Simulation summary

F<sub>8</sub>FeV in P2<sub>1</sub> by PBE+U -> formation energy from the elements -2.8 eV per atom
elpasolite Cs<sub>2</sub>F<sub>6</sub>KY by HSE -> total magnetic moment per atom 0.0 μB per atom
Ca4La3Au3 in P63mc by r²SCAN -> total magnetic moment per atom 0.0 μB per atom
AuCOCl in Cmcm by HSE06+D3 -> total magnetic moment per atom 0.0 μB per atom
Co<sub>2</sub>Si<sub>2</sub>TiW in I-42d by r²SCAN -> D<sub>calc</sub> 8.07 g/cm3, crystal binding energy relative to isolated atoms 5.77 eV per atom
BaF<sub>5</sub>La in I4<sub>1</sub>md by r²SCAN -> average volume per atom 15 Å³ per atom
R8 Si in R-3 by r²SCAN -> total magnetic moment per atom 0.0 μB per atom
BO<sub>4</sub>W in I4<sub>1</sub>/amd by r²SCAN -> formation energy from the elements -2.3 eV per atom
Tl2CuSbSe3 in P213 by r2SCAN+rVV10 -> D<sub>calc</sub> 6.92 g/cm3, crystal binding energy relative to isolated atoms 3.12 eV per atom
MoTi₂FeO₇ in P-1, no. 2 by r2SCAN+U -> average volume per atom 11 Å³ per atom
Be<sub>3</sub>CsI<sub>5</sub>Se in C2 by HSE -> theoretical minimum direct energy gap 4.41 eV
Cl<sub>5</sub>FeTl<sub>3</sub> in I422 by r2SCAN+U+rVV10 -> D<sub>calc</sub> 5.69 g/cm3, energy above the lowest-energy combination of other phases 27 meV/atom
Ru2TiGe in Fm-3m by GGA-PBE -> formation energy from the elements -0.7 eV per atom
Fe<sub>5</sub>O<sub>12</sub>P<sub>2</sub> in P-1 by r2SCAN+U -> theoretical minimum direct energy gap 1.52 eV
Ru2BP in Pmn21 by r²SCAN -> total magnetic moment per atom 0.0 μB per atom
GaLuO<sub>5</sub>Sr<sub>2</sub> in Ima2 by r²SCAN -> formation energy from the elements -3.0 eV per atom
CsGaTe<sub>2</sub> in I-42d by r²SCAN -> D<sub>calc</sub> 4.74 g/cm3, energy above the lowest-energy combination of other phases 61 meV/atom, crystal binding energy relative to isolated atoms 2.86 eV per atom
BaFe<sub>2</sub>O<sub>4</sub>·H<sub>2</sub>O in Cm by r2SCAN+rVV10 -> average volume per atom 12 Å³ per atom
CaMnSi in P4/nmm, double counting: following, kelvin: 600 by PBEsol+DMFT at 600 K, paramagnetic -> DMFT gap in the paramagnetic phase 0.0 eV, maximum persistent local moment μ<sub>loc</sub> (one Cartesian component, paramagnetic DMFT) 4.3 Bohr magnetons, largest DMFT instantaneous local moment m<sub>inst</sub> along the spin quantisation axis 4.37 Bohr magnetons
BeMnO<sub>4</sub>Si in Pc by GGA-PBE -> largest site-resolved magnetic moment 4.00 Bohr magnetons, magnetization 0.00 T, energy of the lowest non-ferromagnetic order relative to the ferromagnetic state -17 meV per magnetic atom
GeIrTa in Pnma by r²SCAN -> D<sub>calc</sub> 15.51 g/cm3, energy above the lowest-energy combination of other phases 304 meV/atom, crystal binding energy relative to isolated atoms 6.72 eV per atom, DOS at the Fermi level 0.48 per eV per atom
BLiMnO<sub>3</sub> in Cc by r2SCAN+U -> theoretical bandgap energy 3.6 eV
AlO<sub>4</sub>V in F-43m by GGA-PBE -> formation energy from the elements -2.6 eV per atom
KCuZnTe2 in I-4m2 by GGA-PBE -> average volume per atom 28 Å³ per atom
chalcopyrite P<sub>2</sub>SiZn in I-42d by DD-r2SCANH with spin-orbit coupling -> minimum direct energy gap less the fundamental gap with the dielectric-dependent hybrid DD-r²SCANH 0.00 eV
HfNbSi<sub>4</sub> in P6<sub>2</sub>22 by r²SCAN -> total magnetic moment per atom 0.0 μB per atom
AlHfIr<sub>4</sub>Li<sub>2</sub> in I4<sub>1</sub>/amd by GGA-PBE -> D<sub>calc</sub> 14.48 g/cm3, energy above the lowest-energy combination of other phases 28 meV/atom, crystal binding energy relative to isolated atoms 5.89 eV per atom, DOS at the Fermi level 0.49 per eV per atom
Br<sub>6</sub>CrCs<sub>2</sub>Na in P-3m1 by r2SCAN+rVV10 -> formation energy from the elements -1.7 eV per atom
Ag<sub>2</sub>F<sub>6</sub>Ni in C2/m by HSE -> electronic band gap at the HSE06 level 1.35 eV
MnFeGaO4 in Imma, transition: Curie by r2SCAN linear response, mean field -> Curie temperature T<sub>C</sub> in the mean-field approximation (linear-response method) 966 K
K2Be5H12 in P-4 by r²SCAN -> total magnetic moment per atom 0.0 μB per atom
CoGe<sub>2</sub>Tb in Cmcm by GGA-PBE (remark: 4f levels left out) -> theoretical bandgap energy 0.0 eV